Calculated properties

## neutral aqueous hydrolysis of Si(NH₂)₃–CH₂SiH₃ (a cluster mimicking SiCN) at the Si–C bond, 3 further explicit waters, in pure water, associative path
ωB97M-V/SMD//B3LYP-D4 results
remark: this method missed its lab check; probably overstates the barrier, as another protonated group would leave first
activation free energy at 25 °C (largest rise from the reactants or any earlier minimum, on or off the pathway): 131.0 kJ/mol
log10 k (Eyring, per bond, k in s⁻¹, 25 °C, pure water): -10.2

## aqueous reaction in which the HO₂⁻ anion oxidizes the silicon–germanium bond of the SiGe model cluster SiH(GeH₃)(OH)-GeH₃, 3 further explicit waters, etchant at 1 mol/L, multistep oxidation
r2SCAN-D4/SMD//B3LYP-D4 results
remark: this method missed its lab check; ωB97M-V's barriers for Ge and SiGe are far above those from measured etch rates
overall free-energy barrier ΔG‡ (25 °C, largest climb from the reactants or any earlier minimum): 37.6 kJ/mol
log₁₀(k_TST/s⁻¹) per bond (25 °C, [etchant] = 1 M): 6.2

## H₃O⁺-promoted hydrolysis of the B-F bond of [B(OH)₂F-F]⁻ in water, 3 further explicit waters, etchant at 1 mol/L, dissociative path
DLPNO-CCSD(T)/CBS//B3LYP-D4 plus ωB97M-V/SMD solvation results
remark: this method missed its lab check
overall free-energy barrier ΔG‡ (25 °C, largest climb from the reactants or any earlier minimum): 53.0 kJ/mol
log₁₀(k_TST/s⁻¹) per bond (25 °C, [etchant] = 1 M): 3.5

## acidic Si–O hydrolysis (cluster: Si(OH)₃-OSiH₃, model for: SiO₂, etchant: aq. H₃O⁺), 2 further explicit waters, etchant at 1 mol/L, associative path
LC-ωPBE-D3(BJ)/SMD//B3LYP-D4 results
remark: this method missed its lab check; probably too high, as the hydronium must stay beside the bond
overall free-energy barrier ΔG‡ (25 °C, largest climb from the reactants or any earlier minimum): 82.0 kJ/mol
log₁₀(k_TST/s⁻¹) per bond (25 °C, [etchant] = 1 M): -1.6